Simulation summary

Calculations on stannite Cu2CdSiTe4 (No. 121) with HSE06 yield a calculated VBM–CBM gap of 1.3 eV.
As measured, unstrained AgGaO2 (β, cristobalite structure, Pna21) has a band gap of 2.18 eV. With GGA-PBEsol, we obtain for beta-AgGaO2 (biaxial ε_∥ = +0.5%, (100) plane) a calculated VBM–CBM gap of 0.2 eV.